Simulation summary

* MnFeCo₄Ni₄ [Pmm2]: DFT-PBEsol (remark: doubtful) density 9.257 g/cm³, mean distance to the nearest neighbour 2.425 Å, lattice constant a 2.431 Å, lattice constant b 3.520 Å, lattice constant c 12.18 Å, mean distance from Fe to its 12 nearest neighbours 2.457 Å
* ZrTiGe [P-62m]: DFT-r2SCAN density 6.273 g/cm³, mean distance to the nearest neighbour 2.744 Å, lattice constant a 7.309 Å, lattice constant c 3.634 Å, mean distance from Zr to its 11 nearest neighbours 2.984 Å, mean distance from Ti to its 11 nearest neighbours 3.014 Å